Calculated properties

PBE gives HfTeSe (space group P3m1, #156) (remark: doubtful: it includes the strain energy of another functional's geometry) a HfSe2–HfTe2 mixing energy (P-3m1 endmembers as reference) of -2.274 meV atom⁻¹.